First-principles data

Task: estimate the r2SCAN result for an interstitial O atom (O<sub>i</sub>) in Hf<sub>2</sub>TiN<sub>3</sub> in I4/mmm (remark: with the framework broken).
Answer: binding energy of a single interstitial O atom 0.86 eV

Q: What does PBEsol give for CaLa8Sc7O24 in P-1?
A: The cell volume per atom is 13.3 Å^3/atom.

Q: What does LDA give for Mg<sub>6</sub>Cu<sub>2</sub>In in Immm?
A: The calculated bandgap energy is 0.00 eV.

Task: estimate the r2SCAN+rVV10 result for the (031) surface of Mg3Ni2Al9 in Immm (no spin).
Answer: electron work function 4.17 eV

Task: estimate the r2SCAN result for La<sub>2</sub>ZnSi in P2<sub>1</sub>/m.
Answer: calculated bandgap energy 0.00 eV

Q: What does r2SCAN+rVV10 give for xenon fluoride nitrate in P2<sub>1</sub>/c?
A: The formation enthalpy is -0.22 eV per atom.

Task: estimate the r2SCAN result for Ga3SiCN3 in P3m1.
Answer: ρ<sub>calc</sub> 5.47 g cm⁻³, energy above the convex hull of competing phases 75 meV per atom and atomization energy per atom 4.97 eV per atom

Q: What does r2SCAN give for Lu<sub>6</sub>Co<sub>2</sub>In in Immm?
A: The ρ<sub>calc</sub> is 10.21 g cm⁻³, the energy above the convex hull of competing phases is 8 meV per atom, the atomization energy per atom is 4.46 eV per atom and the density of states at the Fermi level is 0.63 per eV per atom.